Simulation summary

Ru(0001) slab with an ordered (2×2) overlayer of O adatoms in threefold hcp positions (¼ monolayer), surface Ru atom (bonded to 9 Ru, and to Ge of the adsorbate; 1.2 Å below the adsorbate-free surface's top heavy atom) beside reacted GeCl4 (split into Cl2Ge (on O and Ru) and 2 × Cl (on Ru)), areal coverage of 0.99 per square nanometer; RPBE ΔSCF on r2SCAN+rVV10 geometries (remark: its lab check passed, but had no case like this; other products may be lower); Ru 3d5/2 XPS peak position on a Fermi-referenced binding-energy scale calibrated with one measured line: 279.76 eV; Ru 3d5/2 CLS relative to the substrate component: -0.23 eV